First-principles data

When a-Y0.43Zr0.43Hf0.14O1.785 is calculated with r2SCAN+rVV10 (remark: a learned potential made the glass; this method failed its lab check; its conductivities tend to be low), the κ_AF at 100 K is 0.477 W m-1 K-1, the κ_AF at 150 K is 0.668 W m-1 K-1, the κ_AF at 200 K is 0.801 W m-1 K-1, the κ_AF at 250 K is 0.892 W m-1 K-1, the κ_AF at 400 K is 1.03 W m-1 K-1 and the κ_AF at 500 K is 1.07 W m-1 K-1.
We ran r2SCAN+rVV10 on a-Hf0.54La0.46O1.77 (remark: a learned potential made the glass; this method failed its lab check; its conductivities tend to be low) and found that its κ_AF at 100 K is 0.408 W m-1 K-1, its κ_AF at 150 K is 0.543 W m-1 K-1, its κ_AF at 200 K is 0.640 W m-1 K-1, its κ_AF at 250 K is 0.706 W m-1 K-1, its κ_AF at 400 K is 0.807 W m-1 K-1 and its κ_AF at 500 K is 0.837 W m-1 K-1.
We ran r2SCAN+rVV10 on a-Al0.38Hf0.32Sc0.16Ta0.14O1.8 (remark: a learned potential made the glass; this method failed its lab check; its conductivities tend to be low) and found that its κ_AF at 600 K is 1.10 W m-1 K-1.
We ran r2SCAN+rVV10 on a-Ge46Se34Si15Te5 (remark: a learned potential made the glass; this method failed its lab check; its conductivities tend to be low) and found that its κ_AF at 100 K is 0.186 W m-1 K-1, its κ_AF at 150 K is 0.201 W m-1 K-1, its κ_AF at 200 K is 0.208 W m-1 K-1, its κ_AF at 250 K is 0.212 W m-1 K-1, its κ_AF at 400 K is 0.216 W m-1 K-1 and its κ_AF at 500 K is 0.217 W m-1 K-1.